First-principles data

hexagonal zirconium diboride in P6/mmm, AlB2-type crystal, [0001] shear loading on (11-20), cell otherwise free to relax | r2SCAN meta-GGA | d(Zr–B) of the most stretched bond at shear strain γ = 0%: 2.549 Å | d(Zr–B) of the most stretched bond at shear strain γ = 1.4%: 2.565 Å | d(Zr–B) of the most stretched bond at shear strain γ = 3.5%: 2.589 Å | d(Zr–B) of the most stretched bond at shear strain γ = 7%: 2.633 Å | d(Zr–B) of the most stretched bond at shear strain γ = 10.5%: 2.679 Å | d(Zr–B) of the most stretched bond at shear strain γ = 14%: 2.729 Å